DFT results

| Compound | Case | Method | Remark | Result |
|---|---|---|---|---|
| an isolated pair of neutral Ne and Si atoms | lowest electronic state found, relative to the separate atoms | scalar-relativistic LDA | not checked against measurements | E_int at R = 0.35 Å 936.3 eV; E_int at R = 0.4 Å 668.7 eV; E_int at R = 0.45 Å 495.8 eV; E_int at R = 0.5 Å 381.2 eV; E_int at R = 0.6 Å 245.6 eV; E_int at R = 0.7 Å 146.6 eV |
| an isolated pair of neutral P and Nb atoms | lowest electronic state found, relative to the separate atoms | scalar-relativistic CCSD(T) | not checked against measurements | E_int at R = 0.6 Å 665.4 eV; E_int at R = 0.7 Å 410.8 eV; E_int at R = 0.8 Å 265.2 eV; E_int at R = 0.9 Å 172.1 eV; E_int at R = 1 Å 110.4 eV; E_int at R = 1.1 Å 70.20 eV |